{"compound": "K2MgHfTe4", "space_group": "#121", "method": "HSE06 hybrid DFT", "wavenumber of the lowest-lying optical phonon at the Brillouin zone centre (negative if imaginary) [cm^-1]": 51.20}